{"compound": "interfacial Pt_Ti in the C49-TiSi2(131)/Si(111) contact", "system": "2D concentration of 0.65×10¹⁴ atoms per cm²", "method": "r²SCAN", "remark": "another sort of site lies lower; an idealized interface; this method failed its lab check", "segregation energy (from the interior of C49-TiSi2) [eV]": -2.47, "shift of the electron barrier (doped less clean) [eV]": -0.06}